First-principles data

a shorted capacitor of polar (Pca21) Hf0.5Zr0.5O2 (001) between Au(111) electrodes, 8 cation planes thick, ordered alloy, fcc Au strained to fit the film, abrupt single-domain model, polarization counted from cubic fluorite, polarized from bottom to top, with one O moved from the film's outermost layer into the electrode at the top interface, one per 79 Å², neutral cell by RPBE on r²SCAN+rVV10 geometries (remark: the same calculation in r2SCAN+rVV10 missed its lab check; an electrode reconstructed; the defect may be spread over several sites) → energy to move that O into the electrode 3.71 eV
pristine Ta-terminated θ-TaN (0001) surface, ordered monolayer of the thiol C4H10S (R-SH → RS* + ½ H2, R = butyl), areal density 3.84 nm⁻², 2-molecule supercell by rev-vdW-DF2 (remark: this kind of calculation missed its lab check; such changes were mostly too negative) → change in work function on coating -1.91 eV
h-BN [#194], B on the N site complexed with B on the N site, at the measured lattice, charge +1, spin 1/2, about Cs symmetry, nucleus: B with 4 B at 1.56 to 1.81 Å, part of the defect and with the most spin, mean of 2 alike by r²SCAN on HSE06 geometries (remark: in a test radical the isotropic part was over 25% off the all-electron value) → isotropic ¹¹B hyperfine coupling a 25.1 MHz, axial ¹¹B hyperfine coupling b (A∥ = a + 2b) 13.9 MHz
Zn2SnO4 (P4122):W_Sn 12.5%, 1.5×10²¹ cm⁻³, neutral dopants in a periodic supercell, undoped r2SCAN lattice parameters, without SOC by HSE06 on r²SCAN geometries (remark: not checked against measurements) → calculated band gap of the undoped host 3.226 eV
GaN (10-10) facet with one Ga–NH2 bond per top Ga and one N–H bond per top N, reaction N-H* + TiCl4 → N-TiCl3* + HCl (first ligand exchange), 0.99 nm² supercell by RPBE//r²SCAN+rVV10 (remark: r2SCAN+rVV10 missed its lab check on barriers; a higher saddle may lie on the way) → activation barrier (largest rise from a minimum to a saddle) 0.78 eV, transition-state energy (relative to the separated reactants) 0.60 eV, reverse barrier (from an intermediate) 0.62 eV, overall barrier (largest rise from any state to a later one, desorption included) 0.78 eV
alpha-quartz SiO2 [P3221], N on O's site next to interstitial Li, charge -1, spin 1/2, about C1 symmetry, nucleus: O with 2 Si at 1.61 to 1.63 Å, 3.29 Å from the atom with the most spin by HSE (remark: this charge is never the stable one) → principal ¹⁷O hyperfine value (smallest in size) -14.5 MHz, principal ¹⁷O hyperfine value (middle in size) -14.6 MHz, principal ¹⁷O hyperfine value (largest in size) -21.3 MHz, core-polarization part of the isotropic ¹⁷O hyperfine coupling 1.28 MHz
Al(C2H5)I* → Al(C2H5)* + I* step on Al-terminated D0₂₃-ZrAl3(110) by r²SCAN+rVV10//rev-vdW-DF2 (remark: the same calculation in rev-vdW-DF2 missed its lab check; no saddle was found on the path) → energy of the proposed path's top above the adsorbed reactant 0.00 eV
zircon-type ZrSiO4, substitutional Ge on the Zr site, best-case growth conditions for incorporation, μ_Ge = -3.25 eV and μ_Zr = -9.29 eV with the elemental standard states as zero by r²SCAN with HSE06 band edges + a polaron self-interaction correction (remark: not checked against measurements) → formation energy with Fermi level at valence band top (charge +1) 1.96 eV
the aqueous oxidation of the Si-B bond of SiF3-BH3⁻ (a cluster model of boron-doped silicon) by peracetic acid, 3 further explicit waters, etchant at 1 mol/L, multistep oxidation by ωB97M-V/SMD//B3LYP-D4 (remark: this method missed its lab check) → Gibbs energy of the reactant complex relative to the separated reactants (25 °C) 25.8 kJ/mol, Gibbs energy of the intermediate relative to the separated reactants (adduct, 25 °C) 94.6 kJ/mol, Gibbs energy of the second transition state relative to the separated reactants (B-O forms, Si-B breaks, O-O breaks and H transfer, 25 °C) 116.4 kJ/mol, Gibbs energy of the product complex relative to the separated reactants (25 °C) -430.9 kJ/mol
first-order saddle point on the gas-phase protolysis pathway from ZrF3I + HI to ZrF2I2 + HF, reaction path with 2S+1 = 1 by ωB97X-D3(BJ) → magnitude of the imaginary frequency 666 cm-1, total Hirshfeld charge on the first reactant's atoms -0.09 e
SiH2Cl2* → SiHCl2* + H* step on Si-terminated t-WSi2(112) at a CH3 precoverage of 4.8 nm⁻², surface cell area 1.24 nm² by r²SCAN+rVV10//rev-vdW-DF2 (remark: the same calculation in rev-vdW-DF2 missed its lab check on clean surfaces' barriers; the surface itself rearranges; the saddle is mainly another motion than the bond's breaking) → activation barrier from the adsorbed reactant 1.04 eV, energy of the transition state relative to the gas-phase reactant 0.75 eV, energy of the transition state less that on the clean surface, both relative to the gas 0.84 eV
amorphous indium gallium zinc oxide with an atomic ratio of In:Ga:Zn = 1:1:4, Zn atom (bonded to 4 O at 1.95 to 2.05 Å) (the 3rd highest in coupling of 3 such), defect-free, melt-quenched sample 5 by r²SCAN with semicore states (remark: such values missed their lab check; a learned potential made the glass) → quadrupole coupling C_Q of ⁶⁷Zn -16.1 MHz
reaction 1/2 [RuF5]2(g) + 6 Al(CH3)3(g) → RuAl(s) + 5 Al(CH3)2F(g) + 8 CH3(g) by optB88-vdW//rev-vdW-DF2 (remark: this method missed its lab check, putting depositions too far uphill) → electronic reaction energy 2.33 eV, reaction free energy with each gas at 1 bar (200 °C) -2.76 eV, reaction free energy with each gas at 1 bar (300 °C) -3.68 eV, reaction free energy with each gas at 1 bar (400 °C) -4.59 eV
vacant O site near the boundary between HfO2/SiO2 and a Si0.75Ge0.25(001) layer constrained to the in-plane Si lattice constant, 2.6 Å into the amorphous SiO2 from interface 1, the upper (001) face of Si0.75Ge0.25 against SiO2, total charge 0, reaction: among the atoms of Si-Si + a free H atom, a step that breaks Si-H and forms Si-Si and Si-H by r²SCAN+rVV10 (remark: one path at one site in one model; the start was held apart, and is no minimum; not checked against measurements) → energy of the initial state relative to the neutral site alone and a free H atom -0.74 eV
dissociation of Si3H8* into SiH3SiH2* and SiH3* on the Si-terminated Mo3Si(110) slab precovered by N(CH3)2 at 3.7 per nm², surface cell area 1.35 nm² by harmonic transition-state theory on optB88-vdW//rev-vdW-DF2 (remark: the same calculation in rev-vdW-DF2 missed its lab check on clean surfaces' barriers; the layer rearranges into a higher form than its reference, and a lower one may exist; the search may have missed a lower arrangement of the layer) → log10 of the reaction probability per collision from the gas (300 °C, if the layer doesn't block it) 0.0
hydroxylated α-Al2O3(0001), with 15.3 bridging OH per nm², O atom (in a molecule with no bond to the surface; bonded to C and Si; accepting 2 H bonds from O) of intact adsorbed SiMe3(OMe), coverage 0.73 per nm² by PBEsol ΔSCF on r²SCAN+rVV10 geometries (remark: its lab check passed, but had no case like this) → core-level O 1s binding energy (from the vacuum level of the adsorbate-free surface, calibrated to one measured line) 537.08 eV, core-level O 1s binding-energy shift (relative to the substrate's own line) 2.74 eV
Al(CH3)2F adsorbed on the Al-terminated NiAl(100) surface by optB88-vdW//rev-vdW-DF2 (remark: the same calculation in rev-vdW-DF2 missed its lab check; some starts fell apart, so it may be short-lived) → adsorption energy (negative if bound) -1.91 eV, formation energy (against Al(s), CH4(g), HF(g) and H2(g)) -2.25 eV
cubic SrTiO3 (Pm-3m) containing 1.0×10²¹ cm⁻³ substitutional Sb on Ti sites (6.25% site fraction), neutral dopants in a periodic supercell, undoped r2SCAN lattice parameters, without SOC by LAK on r²SCAN geometries (remark: the same calculation in HSE06 missed its lab check; forms that distort the whole host were lower) → Fermi level above the valence band edge 2.829 eV, optical effective mass of the electrons 0.807 m_e, unscreened plasma energy 1.34 eV
C1 Hf1 [#225], added Pt atom, in a C site, the original C pushed off it by r²SCAN → Bader charge of Pt -1.26 e, magnetic moment of Pt 0 μB, relaxation volume 23.7 Å³, shortest Pt-C distance 2.15 Å, shortest Pt-Hf distance 2.54 Å
exchange reaction TaI5(g) + Al(N(CH3)2)3(g) → Ta(N(CH3)2)I4(g) + Al(N(CH3)2)2I(g) by ωB97M-V//ωB97X-D3(BJ) (remark: not checked against measurements; one step's saddle wasn't found in DFT) → transition-state enthalpy at 298 K (relative to the separated reactants, singlet path, step 2 of 2) -85.6 kJ/mol
bare m-ZrO2(001) surface, ordered monolayer of the sulfonic acid C8H18O3S (R-SO3H → RSO3* + H*, R = octyl, H* on a surface anion), areal density 2.48 nm⁻², 2-molecule supercell by r²SCAN+rVV10 on rev-vdW-DF2 geometries (remark: not checked against measurements; the surface may rebuild to a lower form; includes a rearrangement of the surface) → reaction energy per molecule (from the uncoated surface and the gas, negative if favourable) -3.69 eV
Al1 C1 V2 [#194], Sn diffusion by exchange with a vacancy, occupying the Al lattice site, associated with a missing Al atom by r²SCAN (remark: not checked against measurements) → solute-vacancy binding energy (positive if they attract) 0.38 eV
amorphous InZnO_x (In/Zn = 1/3), O atom (bonded to 4 Zn; 3.87 Å from the defect) at an O vacancy (charge 0; the missing O was bonded to 1 In and 3 Zn; nearest metals In at 1.7 Å, Zn at 1.8 Å, Zn at 2.1 Å, Zn at 2.5 Å and In at 3.3 Å) by LAK on r²SCAN geometries (remark: such values missed their lab check; a learned potential made the glass; it may ionize in a larger cell) → quadrupole coupling C_Q of ¹⁷O 3.54 MHz
Sr-Sn codoped zincblende AlN with 8.33% and 8.33% of the cations replaced, respectively, fully relaxed Al40Sr4Sn4N48 supercell, one special quasi-random structure by DFT-LDA (remark: the same calculation in HSE06 missed its lab check) → calculated band gap (counting any defect levels) 1.69 eV
AlClI2 adsorbed on the Al/Cu-terminated (001) surface of η2-CuAl, indexed with b < c < a by rev-vdW-DF2 → zero-point energy change on adsorption 0.01 eV, net Bader charge on the adsorbate -0.41 e, work function change on adsorption (one adsorbate per 1.23 nm²) 0.65 eV, highest harmonic wavenumber of the adsorbate 490 cm-1
first intermediate in the aqueous cleavage of the Ge-O bond of Ge(OH)-OGeOH (a cluster model of GeO) by HF with H3O⁺, 3 further explicit waters, etchant at 1 mol/L, its parts already together, associative path; at this point: adduct by ωB97M-V/SMD//B3LYP-D4 → Ge-O Wiberg bond order (bond to the leaving group) 0.81, intrinsic atomic orbital charge on the central Ge 0.92 e, intrinsic atomic orbital charge on the leaving O -0.90 e
baddeleyite-type HfO2, substitutional Sc on the Hf site complexed with the H interstitial, energetically preferred configuration in each charge state by r²SCAN (remark: the pair may not be bound; not checked against measurements) → relaxation volume (charge -2, Fermi level at the valence band top) 6.3 Å³, relaxation volume (charge -2, Fermi level at the conduction band bottom) 4.6 Å³, slope of the formation energy with tensile biaxial strain in the (001) plane (charge -2, Fermi level at the valence band top) -125 meV/%, slope of the formation energy with tensile strain under uniaxial stress along [100] (charge -2, Fermi level at the valence band top) -142 meV/%
amorphous indium gallium zinc oxide with an atomic ratio of In:Ga:Zn = 1:3:2, O atom (bonded to 1 In, 1 Ga and 1 Zn; 3.94 Å from the defect) at an O vacancy (charge +2; the missing O was bonded to 2 Ga; nearest metals Ga at 1.6 Å, Ga at 2.7 Å, Zn at 2.8 Å, Ga at 3.1 Å and In at 3.5 Å) by r²SCAN (remark: not checked against measurements; a learned potential made the glass; includes a lasting rearrangement of the glass; without the cell's charged background, about 0.2 eV higher per unit of positive charge; with the core hole its sign may differ) → initial-state O 1s binding-energy shift (relative to its element's mean in the defect-free film) -0.10 eV, initial-state O 1s binding-energy shift (relative to the same atom without the defect) 0.35 eV
Ga dangling-bond centre with two As and one O neighbours near the interface of Al2O3 and cation-terminated In0.5Ga0.5As(001), 0.5 Å into the In0.5Ga0.5As from interface 1, the upper cation-terminated (001) face of In0.5Ga0.5As against Al2O3, total charge 0, reaction: Ga-H + H2O → Ga-OH + H2 by r²SCAN + transition-state theory with a kT/h prefactor (remark: one path at one site in one model; the products have a lower arrangement; not checked against measurements) → log10 of the zero-point-corrected reverse rate per second (at 125 °C) -2.4, log10 of the zero-point-corrected reverse rate per second (at 400 °C) 4.1
the gas-phase protolysis MoO(OH)3Cl + H2O → MoO(OH)4 + HCl by ωB97X-D3(BJ) → activation entropy at 298 K and 1 bar (from separated reactants, singlet path) -158.6 J/(mol K), zero-point contribution to the activation enthalpy (from separated reactants, singlet path) 0.2 kJ/mol
an extra La atom in amorphous Ta39Al14N47, relaxed from the largest voids, mean over sites by RPBE on r²SCAN geometries (remark: the same calculation in r2SCAN missed its lab check; a learned potential made the glass; other atoms move most in some hops; single hops understate the barrier to diffusion) → barrier of the easiest single hop 2.12 eV, solution energy at the easiest hop's saddle (against bulk La) 2.56 eV
amorphous indium gallium zinc oxide with an atomic ratio of In:Ga:Zn = 5:1:3, Zn atom (bonded to 4 O; 2.56 Å from the defect) at interstitial H (charge -1; as a hydroxyl; nearest metals Zn at 2.6 Å, Zn at 2.6 Å, In at 2.6 Å, In at 2.6 Å and Ga at 2.7 Å) by LAK on r²SCAN geometries (remark: such values missed their lab check; a learned potential made the glass; metals trap two of the electrons, and in HSE06 such forms are almost never as stable as charge +1; includes a lasting rearrangement of the glass) → quadrupole coupling C_Q of ⁶⁷Zn -19.6 MHz